With r²SCAN, we obtain for PdAl<sub>2</sub> (space group No. 225) a B<sub>0</sub> of 121 GPa.